Compound & Symmetry & Functional & Result \\
\hline
cubic Hf3MoN4 & Pm-3m, No. 221 & r²SCAN & volumetric mass density 12.59 g cm⁻³; formation energy with respect to competing phases 156 meV/atom; cohesive energy (E_coh) 6.97 eV atom⁻¹; density of states at the Fermi energy 0.29 per eV per atom \\
orthorhombic CuN3Si2 & Cmc2_1, No. 36 & r²SCAN & volumetric mass density 4.52 g cm⁻³; formation energy with respect to competing phases 136 meV/atom; cohesive energy (E_coh) 5.46 eV atom⁻¹ \\
orthorhombic Gd2IrTe & Cmcm, No. 63 & r²SCAN+rVV10 & volumetric mass density 10.21 g cm⁻³; formation energy with respect to competing phases 48 meV/atom; cohesive energy (E_coh) 5.84 eV atom⁻¹; density of states at the Fermi energy 0.45 per eV per atom \\
hexagonal CaFe3Ni2 & P6/mmm, No. 191 & r²SCAN & volumetric mass density 6.10 g cm⁻³; formation energy with respect to competing phases 144 meV/atom; cohesive energy (E_coh) 4.17 eV atom⁻¹; density of states at the Fermi energy 0.81 per eV per atom \\
MgZrCo4 & F-43m & r²SCAN & volumetric mass density 7.20 g cm⁻³; formation energy with respect to competing phases 7 meV/atom; cohesive energy (E_coh) 4.53 eV atom⁻¹; density of states at the Fermi energy 1.24 per eV per atom \\
orthorhombic Bi8CsW60Zr8 & Cmmm, No. 65 & r²SCAN+rVV10 & volumetric mass density 15.48 g cm⁻³; formation energy with respect to competing phases 75 meV/atom; cohesive energy (E_coh) 7.48 eV atom⁻¹; density of states at the Fermi energy 0.39 per eV per atom \\
rhombohedral Sn5Te6 & R-3m, No. 166 & r²SCAN & volumetric mass density 6.27 g cm⁻³; cohesive energy (E_coh) 2.97 eV atom⁻¹; density of states at the Fermi energy 0.439 per eV per atom \\
BPO4NH3 & P3 & r²SCAN+D4 & volumetric mass density 2.20 g cm⁻³; formation energy with respect to competing phases -8 meV/atom \\
Ni5AlP & P4/mmm & LDA & volumetric mass density 7.73 g cm⁻³; density of states at the Fermi energy 0.15 per eV per atom \\
BiW2Se4Br3 & P312 & r²SCAN & volumetric mass density 6.71 g cm⁻³; formation energy with respect to competing phases 26 meV/atom; cohesive energy (E_coh) 3.91 eV atom⁻¹ \\
orthorhombic NiTlY & Pmma, No. 51 & r²SCAN & volumetric mass density 9.45 g cm⁻³; formation energy with respect to competing phases 24 meV/atom; cohesive energy (E_coh) 3.99 eV atom⁻¹; density of states at the Fermi energy 0.71 per eV per atom \\
monoclinic MgSe5Sn4 & C2/m, No. 12 & r²SCAN+rVV10 & volumetric mass density 5.74 g cm⁻³; cohesive energy (E_coh) 3.53 eV atom⁻¹ \\